DFT results

Formula & Space group & experimental value & Method & Formation energy [eV per atom] \\
\hline
MgAl2Se4 & Pm & - & r²SCANh & -1.15 \\
tetragonal SrFeAsO & #119 & - & r2SCAN meta-GGA & -1.43 \\
triclinic ZrN$_2$O$_5$ & #2 & - & r²SCAN+rVV10 & -1.51 \\
rhombohedral CoTiO$_3$ & #161 & CoTiO3 (trigonal, R-3): formation enthalpy -1207.5 kJ/mol (298 K) & r²SCAN+U & -2.49 \\
orthorhombic FeNiSi & #62 & - & r2SCAN meta-GGA & -0.27 \\
rock-salt YN & - & formation enthalpy -71.5 kcal/mol (fcc, 298 K) & r2SCAN meta-GGA & -1.96 \\
monoclinic Ta$_2$Se$_5$ & #11 & - & r²SCAN+rVV10 & -0.80 \\
hexagonal WO$_2$ & #194 & WO2 (P21/c): formation enthalpy -587 kJ/mol & r²SCAN+rVV10 & -2.09 \\